r²SCAN gives Co2 Ga1 Ti2 in Immm a mean Bader atomic volume of titanium of 10.3 Å³, a mean Bader atomic volume of cobalt of 15.8 Å³ and a mean Bader atomic volume of gallium of 15.2 Å³.